Computed values

Within PBEsol, Sr2ScO3F [P4/nmm, no. 129] is found to have an elastic Debye temperature of 436.6 K.

The (1 0 0) surface of Tl2CdGeS4 [I-42m, no. 121] (7.7 Å thick film) was studied in r2SCAN, where its surface energy equals 0.20 J/m2.

Within optB88-vdW, Pb substituting for Ta in Ta2Nb3Ru5 [P2/m] (1 in 6) is found to have a density of states within about 0.4 eV of the Fermi level of 0.627 states/eV per atom.

BiIn2Sb3Te9 [Cm, no. 8] was studied in vdW-DF-C09 (remark: doubtful: it includes the strain energy of another functional's geometry), where its formation energy equals -0.18 eV/atom.

Within r²SCAN+rVV10, Fe substituting for Mo in TaMo2 [I4/mmm] (1 in 18) is found to have a substitution energy of 1.18 eV.

Within LDA, a neutral Sc-on-Y antisite defect (Sc_Y) (site 1 of 2) in Y3Sc2InN6 [P2/m, no. 10] (24-atom supercell, referenced to the pure elements) (remark: doubtful: it includes the strain energy of another functional's geometry) is found to have a formation energy of -0.15 eV.

Sn2Ge3Te5 [Cm, no. 8] was studied in r2SCAN, where its calculated band gap equals 0.30 eV.

Within r2SCAN, the (0 0 1) surface of NiSb2 (nickel diantimonide) [Pa-3, no. 205] (6.2 Å thick film) is found to have a work function of 4.50 eV.

Within r2SCAN, Hg substituting for Al in NiCu5Al2 [Fddd] (1 in 8) is found to have a lattice constant a of 7.189 Å, a lattice constant b of 7.189 Å, a lattice constant c of 14.96 Å, a mean distance from the doped site to its 12 nearest neighbours of 2.647 Å and a change in volume per atom of 1.985 %.

Within r²SCAN+D4, a Cu substitutional on Zn (Cu_Zn) in Mg2ZnS2Se [Cmc21, no. 36] (1/8 substitution) (remark: doubtful: it includes the strain energy of another functional's geometry) is found to have a substitution energy of 2.12 eV.

La2Bi2O4IBr3 [I4mm] was studied in GW (G0W0 from r²SCAN), where its median energy of the optical transitions equals 7.838 eV.

Ir substituting for Co in TaCoCuAl [F-43m] (1 in 8) was studied in r2SCAN, where its lattice constant a equals 5.984 Å, its mean distance from the doped site to its 8 nearest neighbours equals 2.648 Å and its change in volume per atom equals 1.311 %.